First-principles data

Ba2Pt2Ge (barium platinum germanide) (C2/c, #15); r²SCAN; ε_2^inter(0.5 eV) 41; ε_2^inter(0.75 eV) 28; ε_2^inter(1 eV) 23; ε_2^inter(1.25 eV) 27; ε_2^inter(1.5 eV) 22; ε_2^inter(2 eV) 14
intermetallic Sc4RhAg2In (R-3m, #166); r²SCAN; ε_2^inter(0.5 eV) 50; ε_2^inter(0.75 eV) 46; ε_2^inter(1 eV) 28; ε_2^inter(1.25 eV) 18; ε_2^inter(1.5 eV) 14; ε_2^inter(2 eV) 12
intermetallic CoPdSn4 (R-3m, #166); r²SCAN; ε_2^inter(3 eV) 22; ε_2^inter(5 eV) 8.0
CaRhPtGa2 (P4/nmm); r²SCAN; ε_2^inter(3 eV) 7.9; ε_2^inter(5 eV) 5.3
intermetallic Nb2FeIn (P4/mmm, #123); r²SCAN; ε_2^inter(0.5 eV) 61; ε_2^inter(0.75 eV) 48; ε_2^inter(1 eV) 42; ε_2^inter(1.25 eV) 35; ε_2^inter(1.5 eV) 31; ε_2^inter(2 eV) 27
intermetallic ScHfIr (Pnma, #62); r²SCAN; ε_2^inter(3 eV) 14; ε_2^inter(5 eV) 12
LiIrGe (lithium iridium germanide) (P4/nmm, #129); r²SCAN; ε_2^inter(3 eV) 13; ε_2^inter(5 eV) 6.4
intermetallic Ba4AuIn2 (I4/mmm, #139); r²SCAN; ε_2^inter(0.5 eV) 61; ε_2^inter(0.75 eV) 39; ε_2^inter(1 eV) 25; ε_2^inter(1.25 eV) 18; ε_2^inter(1.5 eV) 16; ε_2^inter(2 eV) 9.7
LaMgAuAl2 (Imm2); r²SCAN; ε_2^inter(0.5 eV) 46; ε_2^inter(0.75 eV) 41; ε_2^inter(1 eV) 29; ε_2^inter(1.25 eV) 23; ε_2^inter(1.5 eV) 27; ε_2^inter(2 eV) 20
Sc2SeS (R-3m); r²SCAN; ε_2^inter(0.5 eV) 53; ε_2^inter(0.75 eV) 14; ε_2^inter(1 eV) 8.8; ε_2^inter(1.25 eV) 13; ε_2^inter(1.5 eV) 23; ε_2^inter(2 eV) 6.5
Au5Sn2Ge2 (gold tin germanide) (C2/m, #12); r²SCAN; ε_2^inter(3 eV) 13; ε_2^inter(5 eV) 4.8
Ni8In2As (nickel indium arsenide) (P4/mmm, #123); r²SCAN; ε_2^inter(3 eV) 9.4; ε_2^inter(5 eV) 7.3